compound & space group & case & functional & shear modulus [GPa] & Young's modulus [GPa] \\
\hline
C2 K1 O6 Tl1 & R-3 & - & r2SCAN+rVV10 & 20 & 53 \\
Co1 Cu1 Ga2 Sc2 & P2$_1$/m & - & DFT-PBE & 34.4 & 93 \\
Al3 Fe1 O6 & Pna2$_1$ & - & r2SCAN+U & 102.6 & 265 \\
B2 Cr1 Nd1 S1 & P3m1 & - & DFT-PBE & 88 & 216 \\
O3 Tl1 V1 & Pbcm & - & r2SCAN+rVV10 & 10 & 27 \\
Al4 C9 Nb4 Zr2 & R-3m & no spin & DFT-r2SCAN & 166 & 404 \\
B2 Be2 Hf1 Nb1 & P6$_3$/mmc & - & DFT-r2SCAN & 200 & 455 \\
scheelite-type TmVO$_4$ & - & - & DFT-PBE & 61 & 160 \\
Au2 Bi2 Cu1 Rb3 & C2/m & - & r2SCAN+rVV10 & 9.7 & 25.2 \\
Hf1 Mo2 & P6$_3$/mmc & - & DFT-r2SCAN & 67 & 181 \\
PrPt3B & P4mm & - & DFT-PBE & 60.6 & 162 \\
CeLuPaO6 & Cmcm & - & r2SCAN+U & 87 & 230 \\
Ga1 Mg1 Pt2 & I4/mmm & - & DFT-r2SCAN & 65 & 173 \\
As2 Au3 Na1 Rb2 & R-3m & - & r2SCAN+rVV10 & 11.7 & 31.1 \\
rocksalt LaSb & Fm-3m & no spin & DFT-r2SCAN & 33 & 83 \\
orthorhombic NaBF$_4$ & - & - & DFT-PBE & 10.9 & 28 \\